Calculated properties

compound  space group  system  method  remark  formation energy per atom [eV per atom]
orthorhombic ordered Al2Se2Te0.5S0.5  Pmm2  -  r2SCAN  -  -0.96
tetragonal MnCo3Ni4Al8  I4/mmm  -  PBEsol  -  -0.60
orthorhombic ordered Hf0.5Ti0.5VGe  Cmcm  -  MACE-MPA-0 (machine-learned potential)  -  -0.57
monoclinic TaSnSe4  C2/m  2D slab, 1 layer  r2SCAN  doubtful: it includes the strain energy of another functional's geometry  -0.62
monoclinic ordered Ba0.5Sr0.25Ca0.25Se0.75S0.25  Pm  -  PBEsol  -  -2.07
tetragonal NbMo8  I4/mmm  -  PET-OMAD-S (machine-learned potential)  -  -0.03
monoclinic Hf2VS4Te2  C2/m  -  HSE06+D3(BJ)  doubtful: it includes the strain energy of another functional's geometry  -1.28
rhombohedral TaSSe  R3m  -  rev-vdW-DF2  -  -1.00
cubic dizirconium carbide  -  -  vdW-DF3-opt1  doubtful: it includes the strain energy of another functional's geometry  -0.72
tetragonal Zr4NbN4  I4/m  -  vdW-DF3-opt1  doubtful: it includes the strain energy of another functional's geometry  -1.76
monoclinic Mo4Co3NiGe4  Pm  -  PET-OMat-S (machine-learned potential)  -  -0.17
La4Te2SeS  P2/m  -  r²SCAN+SOC  doubtful: it includes the strain energy of another functional's geometry  -2.09
trigonal SrRhO6At  P312  -  HSE06  -  -1.19
Ni5AsTe2  I4/mmm  sheet, 1 layer  rev-vdW-DF2  doubtful: it includes the strain energy of another functional's geometry  -0.14
tetragonal ScTiSi  P4/nmm  -  optPBE-vdW  -  -0.68
AuAg5  P4/mmm  -  PBEsol  -  -0.02
orthorhombic ordered BaRuAs0.5P0.5  Imma  -  HSE06  -  -0.92
orthorhombic Mg6Sn5Bi  Immm  -  r2SCAN  -  -0.07
monoclinic Bi5As3Se12  Pm  -  PET-OMAD-S (machine-learned potential)  doubtful: it relaxed to a cell whose proportions differ from the given one's by over 8%  -0.24
tetragonal SrInAlS4  P4/nbm  -  r2SCAN  -  -1.51
tetragonal TiNi4  I4/m  -  r²SCAN+rVV10  -  -0.26
CdSn3Se4  R-3m  -  r²SCAN+SOC  doubtful: it includes the strain energy of another functional's geometry  -0.46
Sr2PdAg3Sb4  P-4m2  -  PBEsol  -  -0.51
monoclinic Al5N3As2  C2  -  LDA  doubtful: it includes the strain energy of another functional's geometry  -0.98
monoclinic LiInSi2O6  C2/c  -  HSE06  -  -2.57
hexagonal HfPtZn  P-62m  -  r²SCAN-L  doubtful: it includes the strain energy of another functional's geometry  -0.79
In3Ga3Se4Te2  Cm  sheet, 1 layer  LDA  doubtful: it includes the strain energy of another functional's geometry  -0.38
monoclinic MoVS4  Cm  2D slab, 1 layer  r2SCAN  doubtful: it includes the strain energy of another functional's geometry  -0.97
orthorhombic Nb3V2Ru3  Amm2  -  PET-OMat-S (machine-learned potential)  -  -0.21
hexagonal NbNi2  P63/mmc  -  r2SCAN  doubtful: it includes the strain energy of another functional's geometry  -0.18
Mo2OsTe4  P-1  -  HSE06  -  -0.34
Sc5SnTe5  C2/m  -  SOGGA  doubtful: it includes the strain energy of another functional's geometry  -1.10